Computed values

[DFT (r2SCAN)] Th2Fe2In in Cmmm, no. 65: volume per atom = 23.2 Å3/atom
[DFT (r2SCAN)] SrRhPtGa2 in P4/nmm: (ρλ)_max (worst transport axis) = 30.4 ×10⁻¹⁶ Ω m²
[DFT (r2SCAN)] CoIr5Al6 in Cmmm, no. 65: modulus of rigidity = 127 GPa, modulus of elasticity = 323 GPa, Poisson's ratio = 0.27, crystallographic density Dx = 12.4 g/cm3, bulk modulus = 235 GPa, universal anisotropy index A^U = 0.15
[DFT (r2SCAN)] Ti2Ru4Ga3 in P-3m1, no. 164: shortest Ti–Ru bond length = 2.57 Å, shortest Ru–Ga bond length = 2.59 Å